{"compound": "hexagonal Ru(0001) on an orthorhombic Rb2PtS2(011) substrate", "method": "r2SCAN+rVV10", "remark": "this method failed a lab check: work of separation", "work of separation [J/m²]": 0.943}